First-principles data

[r2SCAN on HSE06 geometries] zinc-blende gallium(III) phosphide, zirconium incorporated on the gallium sublattice, net charge -1, total spin 1, approximate point group Td: summed spin population Σρ(Ga) = 0.40 electrons, summed spin population Σρ(P) = 0.54 electrons, summed spin population Σρ(Zr) = 1.06 electrons
[DD-PBE0 on HSE06 geometries] wurtzite gallium(III) nitride (space group P63mc), mercury incorporated on the gallium sublattice, 0 charge state, S = 1/2, symmetry close to Cs: summed spin population Σρ(Ga) = -0.01 electrons, summed spin population Σρ(Hg) = 0.08 electrons, summed spin population Σρ(N) = 0.93 electrons
[DD-PBE0 on HSE06 geometries] beta-gallia (space group C2/m), germanium incorporated on the gallium sublattice complexed with magnesium incorporated on the gallium sublattice, q = +1, S = 1/2, 4-fold and 6-fold coordinated Ga sites with mean O–Ga distances of 1.84 and 2.00 Å, approximate C1 symmetry: summed spin population Σρ(Ga) = -0.02 electrons, summed spin population Σρ(Ge) = 0.00 electrons, summed spin population Σρ(Mg) = 0.00 electrons, summed spin population Σρ(O) = 1.03 electrons